Simulation summary

- Al1 B2 W2 (010) surface (space group Cmmm): r2SCAN surface energy 2.35 J/m²
- As1 Cs1 Ni1 O4 (0001) surface (space group R-3): r²SCAN+U surface energy 0.08 J/m²